DFT results

Calculations on cubic Ca6Nb21C26 (Fm-3m) with r²SCAN yield a volume of 12.1 Å³/atom. With r²SCAN, we obtain for orthorhombic K3IrO5 (Immm) (remark: the crystal is unstable) an energy to give off O2 of 0.58 eV per molecule. With r²SCAN+U, we obtain for WMoO6 (P21) a volume of 13.2 Å³/atom. Calculations on tetragonal ZrPdP2 (P4/nmm) with r²SCAN yield a calculated band gap of 0.00 eV. With r²SCAN, we obtain for fluorite-type MnF2 a largest atomic moment of 4.37 μB, a magnetisation of 0.00 T and a lead of parallel spins over the best other order of -13 meV per magnetic atom. In the lab, MnF2 (rutile, P42/mnm) shows an ordered moment of 5 μB (for Mn). Calculations on tetragonal Mo3Sb6As (I4/mmm) with r²SCAN+rVV10 yield a volume of 21.4 Å³/atom. With r²SCAN+U+rVV10, we obtain for triclinic Co16MoO4(TeO6)4(TeO3)3 (P1) a formation energy of -1.29 eV/atom. With r²SCAN, we obtain for rhombohedral BiMg2AlMo6O24 (R3) a density of 3.53 g/cm³, an energy above competing phases of 42 meV/atom and a cohesive energy of 5.45 eV/atom.